{"compound": "lone Ru adatom at a square-microfaceted A step on Pd(111)", "method": "RPBE", "remark": "the same calculation in r2SCAN+rVV10 missed its lab check on metal adatoms; the adatom is metastable, as it's lower once it enters or rearranges the surface; the slab's magnetism may be an artefact", "adsorption energy at the step's foot, from the free atom (negative if bound) [eV]": -4.416}